Simulation summary

Q: What does transition-state theory on rev-vdW-DF2//r²SCAN+rVV10 (no better than guessing on published processes) give for the initial uptake of MoCl5 after the inhibitor tris(dimethylamino)(methyl)silane (100 Pa; a layer with a one-molecule gap in each cell wherever it stays) on bare W(110) versus amorphous Si3N4 with 4.3 NH2 and 4.3 NH per nm² (precursor at 10 Pa) (remark: this method missed its lab check on sticking probabilities; first steps on ideal surfaces, not a film's selectivity; one patch of a glass that a learned potential made; the slab has a lower form; this approach missed its lab check on selectivity; uptake on Si3N4 may be too high; uptake on W(110) may be too high)?
A: The log10 of the uptake rate on W(110) over that on Si3N4 (250 °C) is 0.0 and the log10 of the uptake rate on W(110) over that on Si3N4 (400 °C) is 0.5.